DFT-PBE gives RbKLa2Mg4O8 (I4/mmm) a calculated band gap of 1.00 eV. rSCAN gives a neutral H interstitial in SnSi₇ (tin silicide) (R3m) (in the tin-rich limit, using a cell of 32 atoms) (remark: doubtful: it includes the strain energy of another functional's geometry) a formation energy E_f of 1.51 eV. SCAN predicts that the Hf-Tl-Sn compound Hf₄Tl₂Sn (Cmmm) (remark: doubtful: it includes the strain energy of another functional's geometry) has an enthalpy of mixing ΔH_mix from the P6/mmm end members Hf₄Tl₃ and Hf₄Sn₃ of -15.67 meV atom⁻¹. DFT-PBEsol gives B substituting for C (site 1 of 2) in SiC (Cmc21) (under +2% of biaxial strain in the (11-20) plane, 1 in 16) a cell parameter a of 3.068 Å, a lattice parameter b of 5.441 Å, a unit-cell edge length c of 10.28 Å, an average distance from the impurity site to the 4 nearest atoms of 1.966 Å and a ΔV/V (per-atom volumes) of 0.213 %.